Simulation summary

Formula, Space group, Case, Functional, Remark, Result
first TS in the Ge-Si bond-breaking reaction of HF2⁻(aq) with the SiGe model cluster Ge(OH)2F-SiH3, -, "3 further explicit waters, etchant at 1 mol/L, associative path; at this point: Ge-F forms and H transfer", B3LYP-D4/C-PCM, -, Ge–Si_LG distance (LG: leaving group) 2.392 Å; imaginary frequency magnitude 39 cm^-1; forming Ge–F bond distance 2.839 Å; entering group–reaction centre–leaving group angle 74 °
alpha-Al2O3, R-3c, "Pb on Al's site, charge +1, no free-carrier scattering, 1e20 defects/cm³", PBEsol (partly with r2SCAN force constants) + T-matrix and Boltzmann transport, the same calculation in r2SCAN missed its lab check on dopants that give free carriers; the defect's scattering is probably a little low; may not be converged in the phonon mesh, lattice thermal conductivity perpendicular to the c axis at 300 K 24.0 W/(m K); phonon thermal conductivity parallel to the c-axis at T = 300 K 24.5 W/(m K)
amorphous HfO2 with 6.7 OH per nm², -, "reaction O-H* + Ru(EtCp)2 → O-Ru(EtCp)* + EtCpH (Ru(EtCp)2 = bis(ethylcyclopentadienyl)ruthenium) at a full inhibitor layer of ethanol (bound by EtOH + OH* → C2H5O* + H2O; 5.9 per nm²), 1.19 nm² cell", rev-vdW-DF2//r2SCAN+rVV10, "not checked against measurements; from a constrained structure, not a true saddle; one patch of a glass that a learned potential made", "ETS − E(separated reactants) 6.23 eV; activation barrier from the adsorbed state 6.94 eV; inhibitor-induced shift in transition-state energy (inhibited minus uninhibited surface, each at its best site) 5.42 eV"
amorphous Ga-Zn oxide (Ga:Zn = 1:5), -, "Ga atom (bonded to 4 O; 3.59 Å from the defect) at an O vacancy holding one H (charge -1; as H on metal; the missing O was bonded to 1 Ga and 3 Zn; nearest metals Zn at 1.4 Å, Zn at 1.9 Å, Zn at 2.0 Å, Ga at 2.3 Å and Zn at 3.3 Å)", LAK on r2SCAN geometries, "such values missed their lab check; a learned potential made the glass; it may ionize in a larger cell; metals trap two of the electrons, and in HSE06 such forms are almost never as stable as charge +1", ⁷¹Ga quadrupole coupling C_Q (eQV_zz/h) 5.8 MHz
AlI adsorbed on θ-CuAl2(001) with Al termination, -, -, rev-vdW-DF2, this method missed its lab check on binding energies, harmonic Gibbs free energy of adsorption at 10 Pa and 200 °C -0.71 eV; harmonic Gibbs free energy of adsorption at 10 Pa and 300 °C -0.47 eV; harmonic Gibbs free energy of adsorption at 10 Pa and 400 °C -0.23 eV
amorphous InGaZnO4, -, "O atom (bonded to 1 In and 2 Zn; 3.64 Å from the defect) at an O vacancy holding one H (charge -1; as H on metal; the missing O was bonded to 2 Ga and 2 Zn; nearest metals Zn at 2.0 Å, Ga at 2.0 Å, Zn at 2.0 Å, Ga at 2.4 Å and Zn at 3.3 Å)", HSE06 on r2SCAN geometries, "such values missed their lab check; a learned potential made the glass; metals trap two of the electrons, and in HSE06 such forms are almost never as stable as charge +1", C_Q (e²qQ/h) of ¹⁷O 5.50 MHz
CoCl2(s), R-3m, etch reaction CoCl2(s) + Hacac(g) → CoCl(acac)(g) + HCl(g), RPBE//r2SCAN+rVV10, only r2SCAN+rVV10 has a lab check's verdict, overall reaction energy per atom removed 0.62 eV
oxygen interstitial (O_i) in amorphous In-Ga oxide with In:Ga = 1:1, -, "at a site where it rests at charge 0 as a peroxide ion, with O bonded to In at 2.24 Å, In at 2.39 Å, In at 2.63 Å, and O bonded to In at 2.13 Å, In at 2.17 Å, Ga at 2.34 Å", HSE06 hybrid DFT, "a learned potential made the glass; not checked against measurements, and a related check on crystals missed; one site in one model", charge-state transition level (0/2−) referenced to the VBM 1.46 eV
electron-induced heterolytic dissociation Ru(C2H4)(CO) → Ru(CO)⁻ + C2H4⁺ in the gas phase, -, -, r2SCAN-D4//ωB97X-D3(BJ), not checked against measurements; a ground state's spin is unsure, 0 K thermochemical threshold energy 10.58 eV
"Si(100)-(2×1), with one Cl on each dimer atom", -, "I atom (bonded to Si of the surface) of reacted HfI4 (split into ClHfI3 (with Cl from the slab, with no bond to the surface) and I (on Si)), coverage 0.85 per nm²", r2SCAN ΔSCF on r2SCAN+rVV10 geometries, "its lab check passed, but had no case like this; other products may be lower", I 3d5/2 XPS peak position on a binding-energy scale zeroed at the adsorbate-free surface's vacuum level and calibrated with one measured line 625.02 eV
beta-gallia, -, "substitutional yttrium impurity at the gallium site, octahedral Ga site, neutral, 1e20 defects/cm³, 300 K, relaxation-time approximation", HSE06 (partly with r2SCAN force constants) + T-matrix and Boltzmann transport, the same calculation in r2SCAN missed its lab check, vibrational frequency below which modes carry 50% of the phonon heat flux 2.1 THz; cutoff phonon mean free path for 50% accumulation of κ_lat 66 nm
bare Cu(111), -, "reaction [C2H5O]* + RuCp2 → C5H5* + [C2H5O]Ru(C5H5) (RuCp2 = bis(cyclopentadienyl)ruthenium) at a full inhibitor layer of ethanol (bound by EtOH → C2H5O* + ½ H2; 4.7 per nm²), less one molecule per cell,, 1.48 nm² cell, gas at 10 Pa", transition-state theory on optB88-vdW//r2SCAN+rVV10, "not checked against measurements; a lower path may exist; an inhibitor lifts off the surface, over an unknown barrier; from a constrained structure, not a true saddle; the true top may be higher; with estimated vibrations", "log₁₀ of the net reaction rate per surface site (s⁻¹) at 150 °C, side reactions ignored -22.9; log₁₀ of the net reaction rate per surface site (s⁻¹) at 250 °C, side reactions ignored -18.4; log₁₀ of the net reaction rate per surface site (s⁻¹) at 350 °C, side reactions ignored -15.4"
wurtzite Zn0.67Mg0.33O with Ti on 2.08% of the cation sites and compensating vacancies on 2.08% of the cation sites, -, "stress-free, one quasi-random Zn30Mg16TiO48 cell", HSE06 on r2SCAN+rVV10 geometries, this method missed its lab check, calculated Eg (counting any defect levels) 3.00 eV
*CH3CN → *CH2CN + *H on the Co/Si-terminated CoSi(100) facet, -, -, rev-vdW-DF2, this method missed its lab check, activation energy (Ea) relative to the adsorbed reactant state 1.07 eV; apparent activation energy relative to the gas-phase reactant -0.24 eV
4H-SiC, P63mc, "B on C's site next to interstitial F, 4H polytype, charge 0, Cs symmetry", PBEsol at r2SCAN's lattice, -, B–F bond length at the defect 1.473 Å
"silicon oxycarbide (amorphous, 9 at% C, 0 at% H, model formula Si42C10O64)", -, "reaction Si-C + NH3 → Si-NH2 + H-C of one molecule with one Si-C bond, at one 1.97 Å bond picked as typical, with the attacked Si bonded to 3 O and 1 C, and the leaving C to 4 Si at angles of 100°, 110° and 111° to the bond", transition-state theory on r2SCAN+rVV10, "not checked against measurements; the glass is a bond-switching model; other bonds change too; may be several orders of magnitude too high; rough, as the saddle's unstable mode wasn't resolved; no tunnelling or back reaction", "log10 of the reaction rate per bond in s⁻¹ at 25 °C, in equilibrium with the gas at 1 bar -55.0"
one Al atom on free-standing graphene with a divacancy, -, -, HSE06+rVV10 on r2SCAN+rVV10 geometries, not checked against measurements; a trap on the path costs more to leave; leaving the opening costs more, out-of-plane migration barrier through the layer from the landing site 0.47 eV
"2D GeS (monolayer, SnS prototype)", -, "at -2% biaxial strain, uniform polarization reversal at fixed lattice, at the transition state", r2SCAN+rVV10, not checked against measurements, d_min(Ge–S) for Ge with CN = 5 2.33 Å; maximum Ge-S distance for Ge with 5 neighbors 3.28 Å
gas-phase EI fragmentation C2F2 + e⁻ → [CF]⁺ + CF + 2e⁻, -, parent molecule: difluoroacetylene, r2SCAN-D4//ωB97X-D3(BJ), -, 0 K thermochemical threshold energy 14.34 eV
LiCu2Si, "Fm-3m, cubic", -, r2SCAN meta-GGA, not checked against measurements, "Sharvin conductance per unit area through the (001) plane 0.812 ×10¹⁵ S/m²; Sharvin conductance per unit area through the (110) plane 0.814 ×10¹⁵ S/m²; Sharvin conductance per unit area through the (111) plane 0.837 ×10¹⁵ S/m²; ⟨G/A⟩ in the ballistic limit, averaged over all plane normals 0.822 ×10¹⁵ S/m²"
gas-phase dissociative electron attachment e⁻ + Co(tBu-dad) → Co⁻ + tBu-dad, -, "tBu-dad: 1,4-di-tert-butyl-1,4-diazabutadiene", PBE0-D3(BJ)//ωB97X-D3(BJ), not checked against measurements; a ground state's spin is unsure, 0 K thermochemical threshold energy 1.23 eV
interstitial-type O defect near the boundary of non-crystalline HfO2 on non-crystalline InGaZn4O7, -, "3.1 Å into the amorphous InGaZn4O7 from interface 1, bonded to 1 Ga + 1 In + 2 Zn at charge 0, bonded to 1 Ga + 1 In + 2 Zn at charge -2", TASK, one site in one model; the glass itself may hold the carrier; includes a wider rearrangement of the stack; the same calculation in HSE06 missed its lab check, (0/-2) charge transition level above the VBM of amorphous InGaZn4O7 0.86 eV
AlMe2Cl adsorbed on β-Si3N4(0001) with 6.0 Cl and 6.0 NH per nm², -, "coverage 0.67 per nm², intact", r2SCAN+rVV10, "at best metastable, as a reacted form is lower in r2SCAN+rVV10", E_def(surface) 0.02 eV; adsorbate strain energy (distortion/interaction analysis) 0.04 eV; interaction energy of the deformed adsorbate and surface -0.49 eV; nonlocal correlation contribution to the adsorption energy (dispersion) -0.25 eV
gas-phase dissociative ionization e⁻ + SnMe3I → SnMe3 + I⁺ + 2 e⁻, -, -, CCSD(T)//ωB97X-D3(BJ), not checked against measurements, 0 K thermochemical threshold energy 13.29 eV
cubic gallium monophosphide, -, "substitutional oxygen impurity at the phosphorus site, charge +1, atom: P with 4 Ga at 2.30 to 2.39 Å, 4.2 Å from the defect", r2SCAN ΔSCF, "such values missed their lab check, which had only other elements", P 2p BE shift vs. pristine crystal 0.45 eV; initial-state P 2p binding-energy shift with respect to the pristine crystal 0.46 eV; core-hole screening component of the phosphorus 2p XPS chemical shift vs. the defect-free crystal -0.01 eV
all-amorphous HfO2-on-InGa3Zn2O8 stack, -, "O atom (bonded to 2 Ga at 1.94 to 2.15 Å, 1 Zn at 1.98 Å and 1 In at 2.21 Å; 2.3 Å from the defect's centre; 4.7 Å into the amorphous InGa3Zn2O8 from the interface) at an O vacancy (charge +2; 4.1 Å into the amorphous InGa3Zn2O8 from the interface) in a stack", r2SCAN ΔSCF on HSE06 geometries, atoms' shifts narrowly missed their lab check; one small model of the interface; includes a wider rearrangement of the stack; atoms move off their sites, O 1s CLS vs. the same atom with the defect absent 1.02 eV
Ir-Ir contact between fcc (111) faces with interfacial S at 3.5 at/nm², -, "listed from the bottom up, close-packed rows parallel, the two leads twinned", PBEsol with spin–orbit coupling + Landauer transport, the same calculation in r2SCAN missed its lab check on sharp joins of pure metals; an idealized interface, specific resistance (resistance × area) 0.535 fΩ m²; mean probability of electron backscattering at the interface 49.2 %; G/A (Landauer) 0.9196 ×10¹⁵ S/m²
gas-phase dissociation GeMeI3⁻ → GeMeI2⁻ + I, -, -, ωB97M-V//ωB97X-D3(BJ), not checked against measurements, dissociation energy at 0 K 1.39 eV
Ti adatom layer on the Si-terminated (111) face of C54-type TiSi2, -, 1.36 nm² cell, RPBE//rev-vdW-DF2, "not checked against measurements; the surface itself rearranges; at best metastable in rev-vdW-DF2; the program warned about an electronic state; may be far too high, as forms that rebuild the surface were set aside", "average formation energy per adsorbate with respect to solid Ti, 7.3 adsorbates/nm² -0.13 eV; average formation energy per adsorbate with respect to solid Ti, 22.0 adsorbates/nm² 0.25 eV"
gaseous RuHF2⁺, -, "triplet, cation of: difluorohydridoruthenium", PBE0-D3(BJ)//ωB97X-D3(BJ), "the singlet is spin-contaminated, so the true gap is probably about twice this", electronic energy difference (singlet minus triplet) 0.33 eV
YNiAl4, "Cmcm, orthorhombic", "r2SCAN structure, axes a < c < b", r2SCAN with spin–orbit coupling + Boltzmann transport with a constant mean free path, the same calculation in r2SCAN missed its lab check; so anisotropic that a polycrystal's value can lie far from the mean, ordinary low-field Hall coefficient RH for B ∥ a at 295 K (negative for electrons) 3.74 ×10⁻¹⁰ m³/C; low-field ordinary Hall constant at 295 K for a field applied along the b direction (positive if hole-like) 1.02 ×10⁻¹⁰ m³/C; ordinary Hall resistivity per unit field ρH/B at 295 K for weak B along c (negative for electron-like conduction) 2.02 ×10⁻¹⁰ m³/C; orientationally averaged weak-field ordinary Hall coefficient at 295 K 2.26 ×10⁻¹⁰ m³/C
gas-phase ligand-exchange reaction TiF4 + AlCl3 → TiClF3 + AlCl2F, -, -, PBE0-D3(BJ)//ωB97X-D3(BJ), not checked against measurements, enthalpy change from reactants to products at 298 K 5.7 kJ/mol